Calculated properties

1. RhInCu2 in Pmm2: r2SCAN density of states within about 0.2 eV of the Fermi level 0.421 states/eV per atom, shear modulus (Hill average) 51.84 GPa, Young's modulus (Hill average) 138.9 GPa, Poisson's ratio (Hill average) 0.340, longitudinal speed of sound in a polycrystal 4.644 km/s, transverse speed of sound in a polycrystal 2.288 km/s
2. MgLa3Ru in Pm-3m: PBEsol density of states within about 0.2 eV of the Fermi level 0.943 states/eV per atom
3. TaSnS2Se2 in P-3m1: optB86b-vdW density of states within about 0.2 eV of the Fermi level 0.401 states/eV per atom
4. Ti3WCN2 in Imm2: revTPSS density of states within about 0.2 eV of the Fermi level 0.429 states/eV per atom
5. CaAuP in P-6m2: r2SCAN-L density of states within about 0.2 eV of the Fermi level 0.216 states/eV per atom
6. Mg6CuGa2 in P-62m: PBEsol density of states within about 0.2 eV of the Fermi level 0.378 states/eV per atom, shear modulus (Hill average) 27.39 GPa, Young's modulus (Hill average) 69.78 GPa, elastic constant C11 99.86 GPa, elastic constant C12 29.80 GPa, elastic constant C13 36.67 GPa
7. MnPtAu2 in P4/mmm: LDA (remark: not the ground state) density of states within about 0.2 eV of the Fermi level 0.320 states/eV per atom, mean Fermi velocity 5.004 10⁵ m/s, spin polarisation near the Fermi level -33.34 %, largest spin moment on one atom 4.101 μB, magnetocrystalline anisotropy per volume (positive for an easy axis) 0.919 MJ/m³, orbital moment of the most magnetic element 0.024 μB
8. Co2Au2GaSb in P-6m2: AM05 density of states within about 0.2 eV of the Fermi level 0.774 states/eV per atom